Computed values

Crystal & System & Functional & Remark & q_O (IAO, ground state) [e] \\
\hline
GaN(0001)–Al2O3 interface structure & O atom (bonded to 3 Al at 1.81 to 1.88 Å; 5.4 Å from the defect's centre; 3.2 Å into the amorphous Al2O3 from the interface at the Ga face (0001) of GaN) at an O vacancy (charge 0; 1.1 Å into the amorphous Al2O3 from the interface at the Ga face (0001) of GaN) in a stack & HSE06 hybrid DFT & one small model of the interface; the glass has partly ordered & -0.89 \\
ZrO2/SiO2 bilayer on (001) silicon & O atom (bonded to 2 Si at 1.64 to 1.67 Å with an angle of 141°; 3.4 Å from the defect's centre; 1.0 Å into the amorphous SiO2 from the Si/SiO2 interface at the channel's upper face) at a Si dangling bond (backed by three Si) (charge 0; spin moment 1 μB; 0.6 Å into the Si from the Si/SiO2 interface at the channel's upper face) in a stack & HSE06 hybrid DFT & one small model of the interface & -0.90 \\